According to r2SCAN+rVV10, tetragonal SnZn$_{2}$CuSe$_{4}$ (I$\bar{4}$2m, No. 121) has a ⟨V$_{Bader}$⟩(Cu) of 15.3 Å^3, a ⟨V$_{Bader}$⟩(Zn) of 14.9 Å^3, a ⟨V$_{Bader}$⟩(Sn) of 25.5 Å^3 and a ⟨V$_{Bader}$⟩(Se) of 30.6 Å^3.
At the r2SCAN+U+rVV10 level, triclinic MnCsSeBr$_{6}$ (P1, No. 1) shows a ⟨V$_{Bader}$⟩(Cs) of 38.5 Å^3, a ⟨V$_{Bader}$⟩(Mn) of 14.6 Å^3, a ⟨V$_{Bader}$⟩(Se) of 21.1 Å^3 and a ⟨V$_{Bader}$⟩(Br) of 37.3 Å^3.
At the DFT-r2SCAN level, hexagonal In$_{3}$PtMg$_{3}$ (P6$_{3}$/mmc, No. 194) shows a ⟨V$_{Bader}$⟩(Mg) of 6.9 Å^3, a ⟨V$_{Bader}$⟩(Pt) of 40.7 Å^3 and a ⟨V$_{Bader}$⟩(In) of 28.8 Å^3.
At the DFT-r2SCAN level, tetragonal HgCuAgSiS$_{4}$ (I$\bar{4}$, No. 82) shows a ⟨V$_{Bader}$⟩(Ag) of 21.1 Å^3, a ⟨V$_{Bader}$⟩(Cu) of 13.8 Å^3, a ⟨V$_{Bader}$⟩(Hg) of 24.1 Å^3, a ⟨V$_{Bader}$⟩(Si) of 6.1 Å^3 and a ⟨V$_{Bader}$⟩(S) of 25.1 Å^3.
At the DFT-r2SCAN level, YIr6Ge4 (P-6m2) shows a ⟨V$_{Bader}$⟩(Y) of 14.3 Å^3, a ⟨V$_{Bader}$⟩(Ir) of 18.3 Å^3 and a ⟨V$_{Bader}$⟩(Ge) of 12.1 Å^3.
According to DFT-r2SCAN, monoclinic YCe$_{3}$La$_{2}$N$_{6}$ (C2/m, No. 12) has a ⟨V$_{Bader}$⟩(La) of 19.7 Å^3, a ⟨V$_{Bader}$⟩(Ce) of 18.0 Å^3, a ⟨V$_{Bader}$⟩(Y) of 14.0 Å^3 and a ⟨V$_{Bader}$⟩(N) of 15.6 Å^3.
According to DFT-r2SCAN, orthorhombic NiY$_{2}$La (Cmcm, No. 63) has a ⟨V$_{Bader}$⟩(La) of 32.4 Å^3, a ⟨V$_{Bader}$⟩(Y) of 25.2 Å^3 and a ⟨V$_{Bader}$⟩(Ni) of 30.5 Å^3.
According to r2SCAN+rVV10, orthorhombic NpAgRbTe$_{3}$ (Cmcm, No. 63) has a ⟨V$_{Bader}$⟩(Rb) of 28.5 Å^3, a ⟨V$_{Bader}$⟩(Ag) of 22.6 Å^3, a ⟨V$_{Bader}$⟩(Np) of 22.1 Å^3 and a ⟨V$_{Bader}$⟩(Te) of 43.0 Å^3.
At the DFT-r2SCAN level, Ba3TeO6 (R-3) shows a ⟨V$_{Bader}$⟩(Ba) of 26.1 Å^3, a ⟨V$_{Bader}$⟩(Te) of 8.8 Å^3 and a ⟨V$_{Bader}$⟩(O) of 16.7 Å^3.
At the DFT-r2SCAN level, tumchaite (Na$_{2}$ZrSi$_{4}$O$_{11}$·2H$_{2}$O) shows a ⟨V$_{Bader}$⟩(Na) of 8.6 Å^3, a ⟨V$_{Bader}$⟩(Zr) of 9.9 Å^3, a ⟨V$_{Bader}$⟩(H) of 2.0 Å^3, a ⟨V$_{Bader}$⟩(Si) of 2.8 Å^3 and a ⟨V$_{Bader}$⟩(O) of 17.4 Å^3.
According to DFT-r2SCAN, K2Y(CO3)(PO4) (P21/m) has a ⟨V$_{Bader}$⟩(K) of 19.8 Å^3, a ⟨V$_{Bader}$⟩(Y) of 13.2 Å^3, a ⟨V$_{Bader}$⟩(C) of 3.5 Å^3, a ⟨V$_{Bader}$⟩(P) of 2.9 Å^3 and a ⟨V$_{Bader}$⟩(O) of 17.5 Å^3.
According to r2SCAN+U, Ni2MnFe3(PO4)6 (R3) has a ⟨V$_{Bader}$⟩(Ni) of 10.2 Å^3, a ⟨V$_{Bader}$⟩(Mn) of 6.7 Å^3, a ⟨V$_{Bader}$⟩(Fe) of 7.3 Å^3, a ⟨V$_{Bader}$⟩(P) of 2.8 Å^3 and a ⟨V$_{Bader}$⟩(O) of 14.7 Å^3.
At the DFT-r2SCAN level, triclinic La$_{2}$S$_{6}$O$_{21}$ (P$\bar{1}$, No. 2) shows a ⟨V$_{Bader}$⟩(La) of 18.0 Å^3, a ⟨V$_{Bader}$⟩(S) of 3.7 Å^3 and a ⟨V$_{Bader}$⟩(O) of 16.1 Å^3.
At the r2SCAN+rVV10 level, monoclinic Hg$_{2}$BaK$_{2}$Se$_{4}$ (C2/m, No. 12) shows a ⟨V$_{Bader}$⟩(K) of 23.1 Å^3, a ⟨V$_{Bader}$⟩(Ba) of 26.4 Å^3, a ⟨V$_{Bader}$⟩(Hg) of 25.7 Å^3 and a ⟨V$_{Bader}$⟩(Se) of 38.8 Å^3.
At the DFT-r2SCAN level, orthorhombic SrK$_{4}$Si$_{3}$O$_{9}$ (Ama2, No. 40) shows a ⟨V$_{Bader}$⟩(K) of 19.1 Å^3, a ⟨V$_{Bader}$⟩(Sr) of 17.0 Å^3, a ⟨V$_{Bader}$⟩(Si) of 2.9 Å^3 and a ⟨V$_{Bader}$⟩(O) of 17.6 Å^3.
At the DFT-r2SCAN level, monoclinic NdTlP$_{4}$O$_{12}$ (P2$_{1}$/c, No. 14) shows a ⟨V$_{Bader}$⟩(Tl) of 32.2 Å^3, a ⟨V$_{Bader}$⟩(Nd) of 15.9 Å^3, a ⟨V$_{Bader}$⟩(P) of 2.9 Å^3 and a ⟨V$_{Bader}$⟩(O) of 15.8 Å^3.
According to DFT-r2SCAN, Rb2Cr3As3 (Amm2) has a ⟨V$_{Bader}$⟩(Rb) of 30.7 Å^3, a ⟨V$_{Bader}$⟩(Cr) of 12.8 Å^3 and a ⟨V$_{Bader}$⟩(As) of 35.0 Å^3.
At the DFT-r2SCAN level, rhombohedral Sn$_{2}$GaAu (R3m, No. 160) shows a ⟨V$_{Bader}$⟩(Au) of 25.6 Å^3, a ⟨V$_{Bader}$⟩(Ga) of 21.8 Å^3 and a ⟨V$_{Bader}$⟩(Sn) of 24.2 Å^3.
According to r2SCAN+rVV10, tetragonal AmNa$_{2}$Cl$_{6}$ (P4$_{2}$/mnm, No. 136) has a ⟨V$_{Bader}$⟩(Na) of 9.1 Å^3, a ⟨V$_{Bader}$⟩(Am) of 17.9 Å^3 and a ⟨V$_{Bader}$⟩(Cl) of 34.8 Å^3.
According to DFT-r2SCAN, BaAg5In (I-4m2) has a ⟨V$_{Bader}$⟩(Ba) of 24.8 Å^3, a ⟨V$_{Bader}$⟩(Ag) of 21.5 Å^3 and a ⟨V$_{Bader}$⟩(In) of 21.2 Å^3.
At the r2SCAN+rVV10 level, monoclinic UMg$_{2}$Rb$_{3}$S$_{6}$ (C2/m, No. 12) shows a ⟨V$_{Bader}$⟩(Rb) of 26.2 Å^3, a ⟨V$_{Bader}$⟩(Mg) of 6.0 Å^3, a ⟨V$_{Bader}$⟩(U) of 18.3 Å^3 and a ⟨V$_{Bader}$⟩(S) of 31.6 Å^3.
At the DFT-r2SCAN level, orthorhombic Ir$_{4}$RhV (Cmmm, No. 65) shows a ⟨V$_{Bader}$⟩(V) of 8.5 Å^3, a ⟨V$_{Bader}$⟩(Rh) of 13.6 Å^3 and a ⟨V$_{Bader}$⟩(Ir) of 15.3 Å^3.
According to r2SCAN+rVV10, tetragonal Ca$_{7}$Sb$_{3}$N$_{2}$ (I4/mmm, No. 139) has a ⟨V$_{Bader}$⟩(Ca) of 14.3 Å^3, a ⟨V$_{Bader}$⟩(Sb) of 51.8 Å^3 and a ⟨V$_{Bader}$⟩(N) of 19.1 Å^3.
At the DFT-r2SCAN level, orthorhombic SbF$_{3}$ (antimony trifluoride) (P2$_{1}$2$_{1}$2$_{1}$, No. 19) shows a ⟨V$_{Bader}$⟩(Sb) of 18.7 Å^3 and a ⟨V$_{Bader}$⟩(F) of 15.3 Å^3.
According to r2SCAN+rVV10, orthorhombic C$_{10}$H$_{18}$AuClCuN$_{4}$O$_{4}$ (C222$_{1}$, No. 20) has a ⟨V$_{Bader}$⟩(N) of 14.7 Å^3, a ⟨V$_{Bader}$⟩(H) of 6.2 Å^3, a ⟨V$_{Bader}$⟩(Cu) of 9.8 Å^3, a ⟨V$_{Bader}$⟩(Au) of 33.6 Å^3, a ⟨V$_{Bader}$⟩(C) of 9.0 Å^3 and a ⟨V$_{Bader}$⟩(O) of 16.6 Å^3.
At the r2SCAN+rVV10 level, trigonal Cd$_{2}$MgRb$_{3}$Br$_{9}$ (P$\bar{3}$m1, No. 164) shows a ⟨V$_{Bader}$⟩(Rb) of 30.6 Å^3, a ⟨V$_{Bader}$⟩(Mg) of 5.8 Å^3, a ⟨V$_{Bader}$⟩(Cd) of 16.2 Å^3 and a ⟨V$_{Bader}$⟩(Br) of 38.2 Å^3.
At the DFT-r2SCAN level, orthorhombic Fe$_{2}$MgY$_{6}$ (Immm, No. 71) shows a ⟨V$_{Bader}$⟩(Y) of 23.9 Å^3, a ⟨V$_{Bader}$⟩(Mg) of 37.2 Å^3 and a ⟨V$_{Bader}$⟩(Fe) of 30.7 Å^3.
At the DFT-r2SCAN level, rhombohedral Ir$_{3}$RhLa$_{2}$ (R$\bar{3}$m, No. 166) shows a ⟨V$_{Bader}$⟩(La) of 18.8 Å^3, a ⟨V$_{Bader}$⟩(Rh) of 17.4 Å^3 and a ⟨V$_{Bader}$⟩(Ir) of 19.6 Å^3.
According to DFT-r2SCAN, tetragonal SnNb$_{2}$Ti (P4/mmm, No. 123) has a ⟨V$_{Bader}$⟩(Ti) of 11.9 Å^3, a ⟨V$_{Bader}$⟩(Nb) of 18.6 Å^3 and a ⟨V$_{Bader}$⟩(Sn) of 24.1 Å^3.
At the DFT-r2SCAN level, trigonal SrGe$_{4}$O$_{9}$ (P321, No. 150) shows a ⟨V$_{Bader}$⟩(Sr) of 18.7 Å^3, a ⟨V$_{Bader}$⟩(Ge) of 7.0 Å^3 and a ⟨V$_{Bader}$⟩(O) of 14.6 Å^3.
At the DFT-r2SCAN level, tetragonal Ga$_{2}$InZn$_{6}$ (P4/mmm, No. 123) shows a ⟨V$_{Bader}$⟩(Zn) of 15.1 Å^3, a ⟨V$_{Bader}$⟩(In) of 23.0 Å^3 and a ⟨V$_{Bader}$⟩(Ga) of 18.8 Å^3.
According to DFT-r2SCAN, tetragonal Zn$_{2}$Ni$_{4}$Y (I4/mmm, No. 139) has a ⟨V$_{Bader}$⟩(Y) of 13.8 Å^3, a ⟨V$_{Bader}$⟩(Ni) of 13.8 Å^3 and a ⟨V$_{Bader}$⟩(Zn) of 12.5 Å^3.